Q: What does RPBE//r2SCAN+rVV10 give for the reaction GaCl3(g) → GaCl2* + Cl* (dissociative adsorption; GaCl2 goes to the Ga atom and Cl to the As atom) at a threefold atom at the trench's edge and the dimer atom that it bears (bare Ga and bare As) on clean GaAs(001)-(2×4)β2 (slab model with a 2.55 nm² lateral cell) (remark: r2SCAN+rVV10 missed its lab check on barriers; one fragment hasn't reached its own site; other bonds change too)?
A: The barrier for the reverse reaction is 0.07 eV.

Task: estimate the optB88-vdW//rev-vdW-DF2 result for the decomposition of adsorbed Mo(NH₃)(CO)₄ to adsorbed Mo(NH₃)(CO)₃ and CO over the Mo/N-terminated (001) surface of β-Mo₂N (remark: the same calculation in rev-vdW-DF2 missed its lab check; only an estimate, as no saddle converged).
Answer: reaction barrier measured from the adsorbed reactant 0.32 eV

Q: What does rev-vdW-DF2//PBE0-D3(BJ) give for the gas-phase reaction Al(C2H5)I2 → AlHI2 + C2H4 (remark: the same calculation in ωB97M-V missed its lab check on main-group barriers)?
A: The enthalpy of activation at 298 K for a single step is 129.6 kJ/mol.

Q: What does RPBE//rev-vdW-DF2 give for CF3CO adsorbed on Rh(211) (remark: the same calculation in rev-vdW-DF2 missed its lab check)?
A: The formation energy (gas-phase reference states: H₂O, CH₄, HF, H₂) is 4.90 eV.

Q: What does r2SCAN+rVV10 give for a 3-layer MoSe₂ slab with the stacking sequence AbA BcB CaC (stacking notation starts at the bottom, capitals mark anions) (remark: not checked against measurements)?
A: The Γ-point valence band edge referenced to the upper vacuum level is -5.322 eV, the fraction of the VBM state localized on layer 1 from the bottom is 15 %, the fraction of the VBM state localized on layer 2 from the bottom is 58 %, the fraction of the VBM state localized on layer 3 from the bottom is 27 %, the CBM at 0.56 of Γ→K vs. vacuum (top surface) is -4.123 eV and the wavefunction weight on layer 1 from the bottom at the conduction band edge Ec is 37 %.

Task: estimate the CCSD(T)//ωB97X-D3(BJ) result for the gas-phase dissociative electron attachment e⁻ + Hf(O)H → HfH⁻ + O (remark: not checked against measurements).
Answer: thermodynamic threshold energy at 0 K 7.42 eV

Q: What does PBEsol on HSE06 geometries give for a native oxygen interstitial in cubic indium sesquioxide (charge -1, spin 1/2, about C1 symmetry, nucleus: In with 7 O at 2.15 to 2.33 Å, 2.15 Å from the atom with the most spin) (remark: this charge is never the stable one; the isotropic part lacks core polarization)?
A: The isotropic hyperfine coupling constant a_iso for ¹¹⁵In is -124 MHz and the anisotropic ¹¹⁵In hyperfine interaction constant b (A∥ = a + 2b) is -2.10 MHz.

Q: What does rev-vdW-DF2 give for the sublimation Ga2(mmp)2(Me)4(s) → Ga2(mmp)2(Me)4(g) (hypothetical molecular crystal, P21/c, primitive cell containing 2 f.u., structure prototype: the In analog) (remark: this method missed its lab check on differences between like compounds)?
A: The zero-point energy contribution to the sublimation enthalpy is -4.2 kJ/mol.

Task: estimate the ωB97M-V/SMD//B3LYP-D4 result for the second transition state in the aqueous oxidation of the Si-Si bond of Si(OSiH3)(SiH3)(OH)-SiH3 (a cluster model of silicon with oxygen) by HO2⁻ (3 further explicit waters, etchant at 1 mol/L, multistep oxidation; at this point: Si-O forms, Si-Si breaks, O-O breaks and H transfer).
Answer: Wiberg bond order between the central Si and the leaving Si 0.66, IAO atomic charge at the Si centre 1.24 e and IAO charge on the leaving Si 0.26 e

Task: estimate the RPBE ΔSCF on r2SCAN+rVV10 geometries result for an F atom (bonded to Hf; one of 2 alike) of intact adsorbed HfF4 on bare Cu(111) surface (adsorption density 1.14 nm⁻²) (remark: not checked against measurements).
Answer: F 1s binding energy shift relative to F bonded to Hf in gas-phase HfF₄ (work function of the adsorbate-free surface added) -3.08 eV

Task: estimate the r²SCAN result for a Zn atom (neighbours O at 1.92, 1.98 and 2.00 Å; H at 1.71 Å; nearest metal Zn at 2.85 Å; 1.71 Å from the defect) at an O vacancy holding one H (charge +1; as H on metal; the missing O was bonded to 4 Zn; nearest metals Zn at 1.8 Å, Zn at 1.8 Å, Zn at 2.4 Å, Zn at 2.9 Å and Zn at 3.1 Å) in amorphous InZnO_x (In/Zn = 1/5) (remark: such values missed their lab check; a learned potential made the glass).
Answer: ⁶⁷Zn quadrupole coupling constant (C_Q) -10.6 MHz and EFG asymmetry parameter η 0.72

Q: What does r²SCAN give for magnesium on the hafnium site in monoclinic hafnium dioxide (space group P2₁/c, no. 14) (charge -2, C1 symmetry, atom: the defect's Mg, with 7 O as neighbours)?
A: The largest wavenumber from the one-atom partial Hessian (rest of the lattice frozen) is 322 cm-1, the middle principal Einstein frequency of the atom with the rest of the lattice held fixed is 289 cm-1 and the Einstein wavenumber along the softest principal axis (all other atoms fixed) is 267 cm-1.